Formula  Symmetry  Case  Method  Remark  Isotropic part of the ²⁹Si hyperfine tensor [MHz]  Silicon-29 dipolar hyperfine coupling constant (A∥ − A_iso)/2 [MHz]
c-Si  -  substitutional Ta atom, charge -1, spin 1, about Td symmetry, nucleus: Si with 4 Si at 2.35 to 2.36 Å, 7.72 Å from the atom with the most spin, mean of 12 alike  HSE06  the isotropic part lacks core polarization  -1.43  0.06
α-quartz SiO2  -  N-for-O substitution paired with a Cu interstitial, charge +1, spin 1/2, about C1 symmetry, nucleus: Si with 3 O at 1.60 to 1.64 Å and 1 N at 1.68 Å, 2.77 Å from the atom with the most spin, mean of 2 alike  HSE06  the isotropic part lacks core polarization  12.3  -0.65
sinoite (Si2N2O)  -  missing N atom, charge +2, spin 1/2, about C1 symmetry, nucleus: Si with 1 O at 1.59 Å and 2 N at 1.68 to 1.69 Å, 3.09 Å from the atom with the most spin  DD-PBE0 on HSE06 geometries  this charge is never the stable one; the isotropic part lacks core polarization  -135  -19.7
4H-SiC  P6_3mc, No. 186  F-for-C substitution, 4H polytype, charge +2, spin 1/2, on the quasi-cubic site of C, about Cs symmetry, nucleus: Si with 3 C at 1.82 to 1.84 Å, with the most spin, mean of 2 alike  HSE06  this charge is never the stable one; the isotropic part lacks core polarization  -96.7  -31.4
beta-Si3N4  -  Ti-for-Si substitution paired with a H interstitial, charge 0, spin 1/2, about Cs symmetry, nucleus: Si with 4 N at 1.73 to 1.74 Å, 4.64 Å from the atom with the most spin  PBEsol on HSE06 geometries  the isotropic part lacks core polarization  -12.4  -0.69
monoclinic HfO2  P2_1/c, No. 14  Si-for-Hf substitution, charge +1, spin 1/2, about C1 symmetry, nucleus: Si with 5 O at 1.71 to 1.88 Å, part of the defect, 2.76 Å from the atom with the most spin  DD-PBE0 on HSE06 geometries  the isotropic part lacks core polarization  15.5  -0.50